Computed values

Task: estimate the PBEsol result for Zn4SeS2Te [I-4] (+2% biaxial strain in the (100) plane).
Answer: theoretical E_gap 1.34 eV

Q: What does PBEsol give for Lu2PtO2 [I4/mmm, No. 139]?
A: The theoretical E_gap is 0.00 eV.